DFT results

vdW-DF2 run on XeF₂ on O-precovered Ir(111) (quarter monolayer, fcc hollows, 2×2 periodicity), molecular adsorption, coverage 0.98 nm⁻² (remark: not checked against measurements; at best metastable, as a reacted form is lower in r2SCAN+rVV10) finished: adsorption energy (negative if bound) = -0.31 eV
r2SCAN with semicore states run on amorphous indium gallium oxide with an atomic In:Ga ratio of 1:1, O atom (bonded to 2 In and 1 Ga at 1.82 to 2.11 Å), defect-free quenched configuration #3 (remark: such values missed their lab check; a learned potential made the glass) finished: quadrupole coupling C_Q of ¹⁷O = 5.76 MHz
ωB97M-V//ωB97X-D3(BJ) run on gas-phase ion-pair formation e⁻ + InEt → In⁺ + C2H5⁻ + e⁻ (remark: not checked against measurements) finished: thermochemical threshold energy at 0 K = 7.94 eV
r2SCAN+rVV10 run on a-SiO₂ with a Si-CH₃ coverage of 4.1 nm⁻², reaction RuO4 → RuO4 (which only trades O with the surface, and is left with no bond to it), surface cell area 1.45 nm² (remark: not checked against measurements; a product has no bond to the surface, and might desorb; may include the release of crowding strain; one patch of a glass that a learned potential made; other bonds change too; the slab may have a lower form) finished: reaction energy (from the separated reactants to the adsorbed products) = -0.35 eV
RPBE//r2SCAN+rVV10 run on monoclinic ZrO₂(-111) ALD starting surface with 4.5 bridging hydroxyls (OH) per nm², reaction O-H* + O-Zr(NMe2)3* → (O)2Zr(NMe2)2* + HNMe2 (later ligand exchange; following O-H* + Zr(NMe2)4 → O-Zr(NMe2)3* + HNMe2; the grafted Zr is bonded to two O of the surface), 1.33 nm² supercell (remark: not checked against measurements) finished: reaction energy (to the separated products, at the best site found) = -0.36 eV, reaction energy (to the adsorbed products, before desorption) = 0.17 eV
optB88-vdW//rev-vdW-DF2 run on HCHO adsorbed on Al-terminated Al3Ti(110) (remark: the same calculation in rev-vdW-DF2 missed its lab check on binding energies) finished: harmonic free energy of adsorption at 10 Pa (200 °C) = -0.38 eV, harmonic free energy of adsorption at 10 Pa (300 °C) = -0.12 eV, harmonic free energy of adsorption at 10 Pa (400 °C) = 0.14 eV
r2SCAN ΔSCF run on a-InGaZnO₄ at a low density of 4.75 g/cm³, In atom (with a share of the trapped electrons; neighbours O at 2.13, 2.15 and 2.16 Å; nearest metal Zn at 2.51 Å; 2.85 Å from the defect) at interstitial H (charge -1; as a hydroxyl; nearest metals Ga at 2.4 Å, In at 2.5 Å, Zn at 2.7 Å, In at 2.9 Å and In at 3.0 Å) (remark: not checked against measurements; a learned potential made the glass; metals trap two of the electrons, and in HSE06 such forms are almost never as stable as charge +1; without the cell's charged background, about 0.2 eV higher per unit of positive charge) finished: core-level In 3d binding-energy shift (relative to its element's mean in the defect-free film) = -0.59 eV
ωB97M-V/SMD//B3LYP-D4 with no outer waters run on aqueous [MoO2(C9H6NO)(OH)(H2O)], distorted octahedral, singlet, ligand bound by 1 phenolic O and 1 ring N; ligand, in any protonation state: 8-hydroxyquinolinate finished: intrinsic atomic orbital charge on Mo = 1.85 e, intrinsic atomic orbital charge on the 8-hydroxyquinolinate ligand = -0.32 e, intrinsic atomic orbital charge on the hydroxide ligand = -0.40 e, mean intrinsic atomic orbital charge per oxo ligand = -0.62 e, intrinsic atomic orbital charge on the water ligand = 0.11 e, intrinsic atomic orbital charge on the most positive H = 0.433 e
RPBE run on diffusion of the interstitial O along the Σ3 (111)[1-10] symmetric tilt grain boundary in CsCl-type IrAl (remark: not checked against measurements) finished: segregation energy from the same defect in bulk IrAl (negative if bound) = -2.23 eV
HSE06 on r2SCAN geometries run on amorphous indium zinc oxide with an atomic In:Zn ratio of 1:2, Zn atom (bonded to 4 O; 3.84 Å from the defect) at an O vacancy holding one H (charge +1; as H on metal; the missing O was bonded to 1 In and 2 Zn; nearest metals Zn at 1.9 Å, In at 2.0 Å, Zn at 2.0 Å, In at 3.2 Å and Zn at 3.3 Å) (remark: such values missed their lab check; a learned potential made the glass) finished: quadrupole coupling C_Q of ⁶⁷Zn = 20.9 MHz
ωB97M-V/SMD//B3LYP-D4 run on second intermediate state on the reaction path for Y–O bond rupture by H₃PO₄ in water-solvated YCl₂(H₂O)-OY(OH)₂(H₂O) (cluster model for Y₂O₃), 3 further explicit waters, etchant at 1 mol/L, a path on which the metal first binds the new group; at this point: with the bond whole and a new group other than water on the metal finished: Y-O Wiberg bond order (bond to the leaving group) = 0.21, intrinsic atomic orbital charge on the central Y = 1.23 e, intrinsic atomic orbital charge on the leaving O = -0.67 e
rev-vdW-DF2 run on bare monoclinic HfO2(001), ordered monolayer of the sulfonic acid C18H38O3S (R-SO3H → RSO3* + H*, R = octadecyl, H* on a surface anion), 2.53 molecules per nm², 2 per cell (remark: includes a rearrangement of the surface) finished: number of gauche bonds in the tails = 0 per cell, mean number of bonds to the surface = 2 per molecule, mean bond length from the molecule's O to the surface's Hf = 2.19 Å